Calculated properties

VTe3 [Cmcm] by r2SCAN+rVV10 -> magnetization M 0.0 μB per atom
Na2HgMnCl6 [P2_1/c] by r2SCAN+U -> magnetization M 0.0 μB per atom
Tl3Ca2USe6 [C2/m] by r2SCAN+rVV10 -> out-of-plane hole effective mass (⊥ ab) 0.49 m0, b-axis hole mass mh,b 1.3 m0, effective mass of holes in the a direction 2.5 m0
Sc6UO12 [R-3] by r²SCAN -> modulus of elasticity in shear 71.5 GPa, Young's modulus of elasticity 188 GPa, Poisson coefficient 0.31, mass per unit volume 5.14 g/cc, hydrostatic bulk modulus 169 GPa, universal anisotropy 0.71
ScPd12Bi3 [P4/mmm] by r²SCAN -> density of states at the Fermi level with spin-orbit coupling 0.51 per eV per atom
Ni3Se8 [R-3] by r²SCAN -> mean atomic volume 19 Å^3/atom
AgAl5Te8 [F-43m] by r2SCAN+rVV10 -> band-gap shift per unit pressure 53.0 meV/GPa, calculated volume deformation potential of the band gap aV -2.98 eV, calculated dE_g^dir/d ln V -3.57 eV, hydrostatic bulk modulus 56.2 GPa
C8H6O5Pb [P21/c] by r2SCAN+rVV10 -> average electron effective mass 2.20 m0
Li3LaI6 [C2] by r2SCAN shifted to the HSE06 gap with spin–orbit coupling -> threshold energy for direct absorption of 1 per micrometer 3.96 eV, calculated onset energy in excess of the band gap Eg 0.27 eV, threshold energy for direct absorption of 10 per micrometer 4.31 eV, coefficient of direct absorption for 589 nm light 0.00 per μm, ideal solar cell efficiency for a 0.5 μm thick absorber with direct absorption only 0.1 %
Ba3CuGa4 [Pmmn] by r²SCAN -> average interband contribution to Im(ε) in the 800–2500 nm range 25
CaYbZn4 [Imm2] by r²SCAN -> 5d-projected electron count per Yb site in the occupied bands 2.7, mean energy of the filled ytterbium 5d states measured from the Fermi level -2.52 eV, 4f-projected electron count per Yb site in the occupied bands 13.8, mean energy of the filled ytterbium 4f states measured from the Fermi level -0.35 eV, 3d-projected electron count per Zn site in the occupied bands 10, mean energy of the filled zinc 3d states measured from the Fermi level -7.34 eV
BaPdCuP2 [I-4m2] by r²SCAN -> EFG Vzz (Ba) -0.20 ×10²¹ V/m², electric field gradient asymmetry η at the barium nucleus 0.00, size of the Ba NMR quadrupolar coupling CQ 1.12 MHz, highest nuclear quadrupole resonance frequency of barium 0.562 MHz, EFG Vzz (Cu) 1.19 ×10²¹ V/m², electric field gradient asymmetry η at the copper nucleus 0.00
SrTcH9 [P6_3/mmc] by r2SCAN shifted to the HSE06 gap -> zero-frequency electronic refractive index 2.00, optical dielectric constant 4.00, refractive index n (λ = 589 nm) 2.05, Δn (long-wavelength limit) 0.072, birefringence (λ = 589 nm) 0.084, νd 28
MgRhPd2B [P4/mmm] by r²SCAN -> volume-normalised absorption cross-section of a small spherical particle in water over 400–700 nm 16 μm²/μm³, volume-normalised absorption cross-section of a small spherical particle in water over 700–1350 nm 3.3 μm²/μm³
Ca2Co2Ga3 [C2/m] by r²SCAN -> nearest-neighbour Co–Ga distance 2.38 Å, nearest-neighbour Ca–Co distance 2.82 Å
Ir3Sn2Ge2 [C2/m] by r²SCAN -> mean atomic volume 19 Å^3/atom